Calculated properties

Crystal, Case, Method, Remark, Result
amorphous HfO2 with 6.7×10¹⁴ OH/cm², "reaction Hf(NEtMe)4 → HfC12H32N4(H)* (in which the surface's O-H bond parts, with what it took from the surface in brackets; Hf(NEtMe)4 = tetrakis(ethylmethylamido)hafnium) at a full inhibitor layer of (dimethylamino)trimethylsilane (bound by SiMe3(NMe2) + H* → SiC3H9* + C2H7N; 2.5 per nm²), 1.19 nm² cell, gas at 10 Pa", transition-state theory on optB88-vdW//r2SCAN+rVV10, "not checked against measurements; a product has no bond to the surface, and might desorb; an unconfirmed saddle; one patch of a glass that a learned potential made; with estimated vibrations", log10 of the reverse rate constant in s⁻¹ at 250 °C 12.1
pristine Cu(111), "reaction [C7H5O2]* + HfCl4 → Cl* + [C7H5O2]HfCl3* at a full inhibitor layer of benzoic acid (bound by PhCOOH → C7H5O2* + ½ H2; 5.4 per nm²), 1.48 nm² cell, gas at 10 Pa", transition-state theory on rev-vdW-DF2//r2SCAN+rVV10, "not checked against measurements; a chelated product may be lower; an inhibitor lifts off the surface, over an unknown barrier; from a constrained structure, not a true saddle; includes a rearrangement of the surface; the top may be a constrained point on the way into the layer; with estimated vibrations", log10 of the reverse rate constant in s⁻¹ at 250 °C -5.2
amorphous Al2O3 with 7.2 F per nm², "reaction Hf(OtBu)4 → Hf(OtBu)3* + OtBu* (Hf(OtBu)4 = tetrakis(tert-butoxo)hafnium), 2.22 nm² cell, gas at 10 Pa", transition-state theory on ωB97M-V//r2SCAN+rVV10, r2SCAN+rVV10 missed its lab check on sticking probabilities; a higher saddle may lie on the way; an unconfirmed saddle; one patch of a glass that a learned potential made; the slab has a lower form; with estimated vibrations, log10 of the reverse rate constant in s⁻¹ at 250 °C -0.7; log10 of the reaction probability at 250 °C 0.0
pristine Mo(110), "reaction MoCl5 → MoCl4* + Cl* at a full inhibitor layer of 1,3-diisopropylimidazol-2-ylidene (bound by IiPr → C9H15N2* + ½ H2; 2.0 per nm²), 1.54 nm² cell, gas at 10 Pa", transition-state theory on optB88-vdW//r2SCAN+rVV10, "not checked against measurements; each molecule is taken to wait as the bound ion; from a constrained structure, not a true saddle; the reference layer relaxed to a lower form; with estimated vibrations", log10 of the reverse rate constant in s⁻¹ at 400 °C 11.7
pristine Ru(0001), "reaction RuO4 → RuO3* + O* at a full inhibitor layer of (dimethylamino)dimethyl(octyl)silane (bound by SiMe2(nOct)(NMe2) → SiC12H28N* + ½ H2; 1.9 per nm²), 1.57 nm² cell, gas at 10 Pa", transition-state theory on r2SCAN+rVV10, not checked against measurements; an unconfirmed saddle; with estimated vibrations, log10 of the reverse rate constant in s⁻¹ at 250 °C 11.5; log10 of the reaction probability at 250 °C 0.0
amorphous SiO2 with 4.1×10¹⁴ OH/cm², "reaction O-H* + Cu(dmap)2 → O-Cu(dmap)* + Hdmap (Cu(dmap)2 = bis(1-dimethylamino-2-propoxo)copper) at a full inhibitor layer of (dimethylamino)trimethylsilane (bound by SiMe3(NMe2) + H* → SiC3H9* + C2H7N; 2.8 per nm²), 1.45 nm² cell, gas at 10 Pa", transition-state theory on rev-vdW-DF2//r2SCAN+rVV10, not checked against measurements; one patch of a glass that a learned potential made; the slab has a lower form; with estimated vibrations, log10 of the reverse rate constant in s⁻¹ at 250 °C 8.9; log10 of the reaction probability at 250 °C -23.7
bare W(110), "reaction [C4H9S]* + MoO2Cl2 → Cl* + [C4H9S]MoO2Cl* at a full inhibitor layer of butanethiol (bound by BuSH → C4H9S* + ½ H2; 6.1 per nm²), 1.48 nm² cell, gas at 10 Pa", transition-state theory on r2SCAN+rVV10, "not checked against measurements; from a constrained structure, not a true saddle; the top may be a constrained point on the way into the layer; with estimated vibrations", log10 of the reverse rate constant in s⁻¹ at 400 °C -6.9; log10 of the reaction probability at 400 °C -16.1
bare TiN(100) slab, "reaction [C6H6N]* + AlHMe2 → Me* + [C6H6N]AlHMe* (AlHMe2 = hydridodimethylaluminium) at a full inhibitor layer of aniline (bound by aniline → C6H6N* + ½ H2; 4.5 per nm²), less one molecule per cell,, 1.78 nm² cell, gas at 10 Pa", transition-state theory on rev-vdW-DF2//r2SCAN+rVV10, "not checked against measurements; a lower path may exist; from a constrained structure, not a true saddle; in the adsorbed product the ligand only bridges to the surface; its electronic state is in doubt; the top may be a constrained point on the way into the layer; the top of the way in, as none of the reaction's own was located; with estimated vibrations", log10 of the reverse rate constant in s⁻¹ at 250 °C 5.4
"bare cubic TaN(100), distorted", "reaction HfCp(NMe2)3 → C11H22HfN3* + H* (by C-H scission, on the surface's metal atoms; HfCp(NMe2)3 = (cyclopentadienyl)tris(dimethylamido)hafnium), 1.54 nm² cell, gas at 10 Pa", transition-state theory on optB88-vdW//r2SCAN+rVV10, r2SCAN+rVV10 missed its lab check on sticking probabilities; a structure isn't fully relaxed; its electronic state is in doubt; the ideal slab's distortion is peculiar to this cell; with estimated vibrations, log10 of the reverse rate constant in s⁻¹ at 250 °C -3.5; log10 of the reaction probability at 250 °C 0.0
hexagonal-phase La2O3(0001) hydroxylated to 10.0 OH groups/nm², "reaction [C6H6N]* + MoO2Cl2 → Cl* + [C6H6N]MoO2Cl at a full inhibitor layer of aniline (bound by aniline + OH* → C6H6N* + H2O; 3.3 per nm²), 1.20 nm² cell, gas at 10 Pa", transition-state theory on rev-vdW-DF2//r2SCAN+rVV10, "not checked against measurements; from a constrained structure, not a true saddle; other bonds change too; the constraint may raise the top; the slab has a lower form; the surface has many forms, and lower ones may exist; with estimated vibrations", log10 of the reverse rate constant in s⁻¹ at 400 °C 2.6
"Co native oxide surface model: wurtzite CoO(0001), 5.7 OH/nm², all bridging", "reaction C3H9OSi* + H2O → C3H10OSi + OH* at a full inhibitor layer of (dimethylamino)trimethylsilane (bound by SiMe3(NMe2) + H* → SiC3H9* + C2H7N; 2.8 per nm²), 1.40 nm² cell, gas at 10 Pa", transition-state theory on HSE06-D3(BJ)//r2SCAN+rVV10, r2SCAN+rVV10 missed its lab check on layers' densities and losses; a higher saddle may lie on the way; the saddle may be that of another motion; the top comes before the co-reactant splits, log10 of the reverse rate constant in s⁻¹ at 250 °C 8.1; log10 of the reaction probability at 250 °C -8.0
pristine Rh(111), "reaction MoCl5 → MoCl4* + Cl* at a full inhibitor layer of butanethiol (bound by BuSH → C4H9S* + ½ H2; 7.0 per nm²), less one molecule per cell,, 0.99 nm² cell, gas at 10 Pa", transition-state theory on rev-vdW-DF2//r2SCAN+rVV10, "not checked against measurements; an inhibitor lifts off the surface, over an unknown barrier; each molecule is taken to wait as the bound ion; from a constrained structure, not a true saddle; includes a rearrangement of the surface; its electronic state is in doubt; r2SCAN+rVV10's magnetism here may be an artefact; the inhibitors move aside, over an unknown barrier; the reference layer relaxed to a lower form; the top may be a constrained point on the way into the layer; with estimated vibrations", log10 of the reverse rate constant in s⁻¹ at 400 °C -13.5; log10 of the reaction probability at 400 °C -24.7
"hydroxylated m-ZrO2(-111) with 4.5 nm⁻² bridging OH, after O-H* + MoO2Br2 → O-MoO2Br* + HBr", "reaction MoO2Br* + H2 → MoHO2* + HBr, 1.33 nm² cell, gas at 10 Pa", transition-state theory on optB88-vdW//r2SCAN+rVV10, not checked against measurements; the reference surface relaxed to a lower form, log10 of the reverse rate constant in s⁻¹ at 250 °C 11.8; log10 of the reaction probability at 250 °C -17.7
"disordered RuO2 layer on Ru(0001), with 3.8 OH per nm² (a model of ruthenium's native oxide)", "reaction [C4H9S]* + MoCl5 → Cl* + [C4H9S]MoCl4 at a full inhibitor layer of butanethiol (bound by BuSH + OH* → C4H9S* + H2O; 3.8 per nm²), 1.57 nm² cell, gas at 10 Pa", transition-state theory on r2SCAN+rVV10, not checked against measurements; an unconfirmed saddle; its electronic state is in doubt; one patch of a glass that a learned potential made; with estimated vibrations, log10 of the reverse rate constant in s⁻¹ at 400 °C 9.5
hydroxylated rutile SnO2(110) (4.7 terminal and 4.7 bridging OH per nm²), "reaction O-H* + Ru(EtCp)2 → O-Ru(EtCp)* + EtCpH (Ru(EtCp)2 = bis(ethylcyclopentadienyl)ruthenium) at a full inhibitor layer of (dimethylamino)trimethylsilane (bound by SiMe3(NMe2) + H* → SiC3H9* + C2H7N; 2.3 per nm²), less one molecule per cell,, 1.29 nm² cell, gas at 10 Pa", transition-state theory on optB88-vdW//r2SCAN+rVV10, "not checked against measurements; from a constrained structure, not a true saddle; sensitive to the slab's thickness; with estimated vibrations", "log10 of the reverse rate constant in s⁻¹ at 250 °C 2.4; log10 of the forward rate per site in s⁻¹ at 250 °C, ignoring the reverse reaction -9.7"
"β-Si3N4(0001) with 6.0 OH and 6.0 NH per nm², carrying the product of O-H* + Mo(NMe2)4 → O-Mo(NMe2)3* + HNMe2", "reaction Mo(NMe2)3* + H2 → MoH(NMe2)2* + HNMe2, 1.50 nm² cell, gas at 10 Pa", transition-state theory on ωB97M-V//r2SCAN+rVV10, not checked against measurements; the precursor's own reaction is doubtful; the slab has a lower form, log10 of the reverse rate constant in s⁻¹ at 250 °C 5.2; log10 of the reaction probability at 250 °C -14.0